We ran r2SCAN+rVV10//rev-vdW-DF2 on the reaction Cu(acac)2(g) + 2/3 CH3CH(CH3)OH(g) → Cu(s) + 2 CH3C(CH3)O(g) + 2 CH2CO(g) + C2H2(g) + 2/3 H2O(g) (acac: acetylacetonate) (remark: this method missed its lab check, putting depositions too far uphill) and found that its reaction energy (electronic) is 5.29 eV, its reaction Gibbs energy at 200 °C with all gaseous species at partial pressures of 1 bar is 1.56 eV, its reaction Gibbs energy at 300 °C with all gaseous species at partial pressures of 1 bar is 0.87 eV and its reaction Gibbs energy at 400 °C with all gaseous species at partial pressures of 1 bar is 0.18 eV.
We ran r2SCAN on r2SCAN+rVV10 geometries on a surface Hf atom (bonded to 5 O and N, and to O of the adsorbate; 1.2 Å below the adsorbate-free surface's top heavy atom) beside reacted CoCp(CO)2 (turned into C7H7CoNO2 (with NH2 from the slab, on Hf)) on amine-functionalized monoclinic HfO2(001) bearing 3.8 bridging NH2 and 3.8 bridging OH groups per square nanometer (0.95 nm⁻² coverage) (remark: the surface is metastable, as it has a lower form; other products may be lower; less sure, as electrons probably drifted into a level that the hole pulls down) and found that its Bader charge on Hf in the core-hole state, including the charge of the hole is 2.75 e.
We ran HISS on Y on Al's site next to a vacancy of O in α-Al2O3 in R-3c (net spin 1 μB at charge +3 and 0 μB at charge +2) (remark: such values missed their lab check) and found that its E_rel (q = +3, from the q = +2 geometry) is 1.59 eV, its Huang–Rhys factor on the q = +3 potential energy surface, starting from the q = +2 structure is 25, its effective phonon energy at charge +3, +3/+2 configuration coordinate is 57 meV, its E_rel (q = +2, from the q = +3 geometry) is 1.75 eV, its Huang–Rhys factor on the q = +2 potential energy surface, starting from the q = +3 structure is 25 and its effective phonon energy at charge +2, +3/+2 configuration coordinate is 63 meV.
When a Ge atom (bonded to 1 Si at 2.41 Å and 2 Ge at 2.46 to 2.53 Å; 2.0 Å from the defect's centre; 4.8 Å into the Si0.5Ge0.5 from the interface) at a Ge vacancy (charge -1; spin moment 1 μB; 3.5 Å into the Si0.5Ge0.5 from the interface) in a stack of pseudomorphic Si0.5Ge0.5/Si(001) is calculated with PBEsol ΔSCF on HSE06 geometries (remark: atoms' shifts narrowly missed their lab check; one small model of the interface; the mean of any spin-split line), the ΔEB(Ge 2p) with respect to the mean EB inside the Si0.5Ge0.5 without the defect is -0.69 eV.